{"compound": "SmRh2Ge2", "space_group": "No. 139", "method": "PET-OMat-S (machine-learned potential)", "V/N [A^3/atom]": 18}
{"compound": "GeSiC", "space_group": "No. 119", "system": "arsenic at the silicon position, sublattice concentration 1/10", "method": "DFT (LDA)", "average DOS within approximately ±0.4 eV of the Fermi level [states/eV per atom]": 0.155}